Calculated properties

GAM predicts that RuCo5Cu2 [P-6m2] has a magnetic moment per atom of 1.16 μB per atom.

PET-MAD-S 1.6 (machine-learned potential) predicts that orthorhombic Bi₂GaBa₂ [Cmc2₁, No. 36] (remark: without LO-TO splitting) has a highest optical phonon frequency at Γ of 134 1/cm.

AM05 predicts that W4Ge3Si5 [Cm] has a volume per atom of 14.0 A^3/atom.

optB88-vdW gives zinc-blende CdS [F-43m] (+3% uniaxial strain along [110]) an electron band mass of 0.10 m0. As measured, unstrained CdS (wurtzite, P63mc) has an electron mass of 0.21 m_e (300 K).